rev-vdW-DF2 predicts that an ordered monolayer of the phosphonic acid C12H11O3P (R-PO(OH)2 → RPO3H* + ½ H2, R = biphenyl-4-yl) on pristine Mo(110) (2-molecule cell, 4.09 molecules/nm²) (remark: this kind of calculation missed its lab check; such tilts were far too large) has an average tail tilt angle from the surface normal of 12.5 degrees.
transition-state theory with Eckart tunneling on CCSD(T)//ωB97X-D3(BJ) gives the gas-phase reaction HCl + Si(NH2)3 → H + SiCl(NH2)3 (second reactant: a molecular model of a K centre, which is a threefold Si with an unpaired electron; surface modeled: silicon nitride) (remark: not checked against measurements) a log10(k<sub>∞</sub>/cm³ molecule⁻¹ s⁻¹) at 100 °C of -19.0, a log10(k<sub>∞</sub>/cm³ molecule⁻¹ s⁻¹) at 200 °C of -17.7, a log10(k<sub>∞</sub>/cm³ molecule⁻¹ s⁻¹) at 300 °C of -16.8 and a log10(k<sub>∞</sub>/cm³ molecule⁻¹ s⁻¹) at 400 °C of -16.2.
r²SCAN+rVV10 gives interstitial O at the coincidence interface of Al3Sc(111) with two sheets of graphene (1 solute per 0.87 nm², 3:16 surface-cell coincidence, twist 30°, graphene strain 1.8% and 1.8%) (remark: not checked against measurements; an idealized interface, with no sites tried inside the graphene) a bulk-to-free-surface segregation energy of an interstitial solute, bulk Al<sub>3</sub>Sc to Al<sub>3</sub>Sc fracture surface (negative ⇒ segregation favoured) of -1.64 eV.
r²SCAN gives an O atom (bonded to 4 Zn; 2.73 Å from the defect) at interstitial H (charge -1; as H on metal; nearest metals Zn at 1.6 Å, Zn at 1.7 Å, Zn at 2.2 Å, Zn at 2.8 Å and Zn at 3.2 Å) in amorphous Ga-Zn oxide (Ga:Zn = 1:5) (remark: not checked against measurements; a learned potential made the glass; usually not the lowest form at this charge; includes a lasting rearrangement of the glass; without the cell's charged background, about 0.2 eV higher per unit of positive charge; with the core hole its sign may differ) an initial-state oxygen 1s core-electron binding energy minus its mean value in the film without defects of -0.23 eV and an initial-state O 1s core-level binding energy shift relative to the same atom in the defect-free structure of -0.10 eV.
HSE06 gives B at an interstitial site in tetragonal germania (remark: a lower state may be missing; the host's gap may be too narrow; this method missed its lab check) a charge-state transition level (+/3+) referenced to the VBM of 3.33 eV and a charge-state transition level (+/3+) under the CBM of 0.48 eV.
ωB97M-V without VV10//ωB97X-D3(BJ) predicts that gaseous TiMeCl (name: chloro(methyl)titanium) has a permanent dipole moment of 3.24 D.
transition-state theory on ωB97M-V//r²SCAN+rVV10 gives tricarbonyl(trimethylenemethane)ruthenium adsorbed on a full inhibitor layer of methanesulfonic acid (bound by MeSO3H + OH* → CH3SO3* + H2O; 0.7 per nm²) on methylated amorphous SiO2 (a model of SiOCH), with 2.8 Si-CH3 and 1.4 OH per nm² (1.45 nm² cell) (remark: not checked against measurements; one patch of a glass that a learned potential made; the slab may have a lower form; with estimated vibrations) a log10(k<sub>des</sub>/s⁻¹) for molecular desorption at 150 °C of 12.6.
HSE06 on r²SCAN geometries gives a Zn atom (bonded to 4 O; 3.13 Å from the defect) at interstitial H (charge +1; as a hydroxyl; nearest metals In at 2.4 Å, In at 2.5 Å, In at 2.6 Å, Ga at 3.1 Å and In at 3.1 Å) in amorphous In-Ga-Zn-O (In:Ga:Zn = 3:1:1) (remark: such values missed their lab check; a learned potential made the glass) a ⁶⁷Zn quadrupolar coupling constant C_Q of 21.8 MHz.
r²SCAN-D4//PBE0-D3(BJ) predicts that the gas-phase reaction SnH3(NCO) → SnH2 + HNCO (remark: not checked against measurements) has an enthalpy of activation, ΔH‡, at T = 298 K for one step of 191.7 kJ/mol.
r²SCAN+rVV10 predicts that the band of the Ge-Si stretch of SiH3 bonded to Ge (mixed with the motion of the slab's own bonds; one mode per cell) at the reacting site after the step Si2H6(g) → SiH3* + SiH3* (at neighbouring atoms of two dimers in one row (bare Si and bare Ge)) on Si(001)-2×1 with adsorbed H on all spectator sites (in-plane cell area of 2.4 nm²) (remark: the product may have lower forms) has a mean bond distance of the stretching bonds of 2.373 angstrom and a longitudinal Cartesian force constant between the bonded atoms of 8.5 eV/Å².
r²SCAN + Boltzmann transport with a constant mean free path predicts that spinel copper cobalt sulfide (after r2SCAN structural relaxation) (remark: not checked against measurements) has a transverse Lorentz-force magnetoresistance Δρ/ρ (mean over three axes, B × MFP = 100 T nm) of 0.59 %, a transverse Lorentz-force magnetoresistance Δρ/ρ (mean over three axes, B × MFP = 1000 T nm) of 17 %, a relative resistivity change from orbital motion in a longitudinal magnetic field, averaged over three axes at Bℓ = 100 T nm of 0.32 % and a relative resistivity change from orbital motion in a longitudinal magnetic field, averaged over three axes at Bℓ = 1000 T nm of 6.4 %.
ωB97M-V//PBE0-D3(BJ) gives the gas-phase reaction Cr(PF3)4 → Cr(PF3)3 + PF3 (remark: this method missed its lab check; unsure, as CCSD(T) disagrees; a ground state's spin is unsure) a bond strength as the dissociation enthalpy at T = 298 K of 123.6 kJ/mol, a reaction Gibbs energy, Δ<sub>r</sub>G, at T = 298 K and p = 1 bar of 54 kJ/mol, a reaction Gibbs energy, Δ<sub>r</sub>G, at T = 500 K and p = 1 bar of 7 kJ/mol and a reaction Gibbs energy, Δ<sub>r</sub>G, at T = 700 K and p = 1 bar of -40 kJ/mol.